Compound & System & Method & Remark & Thermodynamic threshold (T = 0 K) [eV] \\
\hline
gas-phase dissociative ionization e⁻ + GaH3(OMe2) → GaH2(OMe2)⁺ + H + 2 e⁻ & - & PBE0-D3(BJ)//ωB97X-D3(BJ) & not checked against measurements & 8.89 \\
Cl-atom loss on electron ionization of gaseous InCl₂(OSiH₃) (products: InCl(OSiH₃)⁺ + Cl + 2 e⁻) & - & B2GP-PLYP-D3(BJ)//ωB97X-D3(BJ) & not checked against measurements & 11.51 \\
gas-phase DEA reaction e⁻ + PtS → Pt⁻ + S & - & r2SCAN-D4//ωB97X-D3(BJ) & not checked against measurements; includes a large, rough spin-orbit shift & 2.42 \\
gas-phase ion-pair formation e⁻ + GeCl2(py) → GeCl2⁻ + pyridine⁺ + e⁻ & py: pyridine & r2SCAN-D4//ωB97X-D3(BJ) & not checked against measurements & 8.32 \\
gas-phase dissociative electron attachment e⁻ + Ru(allyl)(CO)3 → Ru(allyl)(CO)2⁻ + CO & - & r2SCAN-D4//ωB97X-D3(BJ) & not checked against measurements & -0.42 \\
gas-phase DEA reaction GeBr₂I + e⁻ → GeBr₂ + I⁻ & - & B2GP-PLYP-D3(BJ)//ωB97X-D3(BJ) & not checked against measurements & -1.98 \\
gas-phase dissociative ionization e⁻ + P(OEt) → P + OEt⁺ (rearranged) + 2 e⁻ & - & ωB97M-V//ωB97X-D3(BJ) & not checked against measurements & 9.58 \\
PI₂⁻ formation by electron attachment to gas-phase POI₂ with loss of a neutral oxygen atom & - & ωB97M-V//ωB97X-D3(BJ) & not checked against measurements & 2.73 \\
gas-phase ion-pair formation e⁻ + Ni(allyl)2 → Ni(allyl)⁺ + allyl⁻ + e⁻ & - & ωB97M-V//ωB97X-D3(BJ) & not checked against measurements & 9.50 \\
electron-impact ion-pair formation from gas-phase SiH₄ giving SiH₃⁺ and H⁻ & - & ωB97M-V//ωB97X-D3(BJ) & not checked against measurements & 11.13 \\
gas-phase electron-impact dissociative ionization PtO₃ + e⁻ → O⁺ + PtO₂ + 2e⁻ & - & r2SCAN-D4//ωB97X-D3(BJ) & not checked against measurements & 16.80 \\
gas-phase ion-pair formation e⁻ + YCl3(NHMe2) → YCl3⁻ + HNMe2⁺ + e⁻ & - & ωB97M-V//ωB97X-D3(BJ) & not checked against measurements & 8.43 \\